r²SCAN+rVV10 gives Cu2SnTe3 (space group Imm2, no. 44) an average on-site force constant of Cu of 70 N/m, an average on-site force constant of Sn of 133 N/m and an average on-site force constant of Te of 119 N/m.

r²SCAN+U gives β-MnB4O7 an average on-site force constant of Mn of 167 N/m, an average on-site force constant of B of 500 N/m and an average on-site force constant of O of 420 N/m.

r2SCAN meta-GGA predicts that RbTaWO6 (space group Ima2, no. 46) has an average on-site force constant of Rb of 16 N/m, an average on-site force constant of Ta of 469 N/m, an average on-site force constant of W of 729 N/m and an average on-site force constant of O of 246 N/m.

r2SCAN meta-GGA predicts that HfGe2O6 (space group C2/c, no. 15) has an average on-site force constant of Hf of 423 N/m, an average on-site force constant of Ge of 598 N/m and an average on-site force constant of O of 289 N/m.

r2SCAN meta-GGA predicts that CuSbF7 (space group Imma, no. 74) has an average on-site force constant of Cu of 226 N/m, an average on-site force constant of Sb of 800 N/m and an average on-site force constant of F of 157 N/m.

r²SCAN+rVV10 gives Ga2S3 (space group I41md, no. 109) an average on-site force constant of Ga of 192 N/m and an average on-site force constant of S of 155 N/m.

r2SCAN meta-GGA predicts that Cu3MnSe4 (space group P-43m, no. 215) has an average on-site force constant of Cu of 85 N/m, an average on-site force constant of Mn of 178 N/m and an average on-site force constant of Se of 119 N/m.

r2SCAN meta-GGA predicts that Ba2La(CO3)3F (space group P21/m) has an average on-site force constant of Ba of 98 N/m, an average on-site force constant of La of 187 N/m, an average on-site force constant of C of 894 N/m, an average on-site force constant of O of 380 N/m and an average on-site force constant of F of 58 N/m.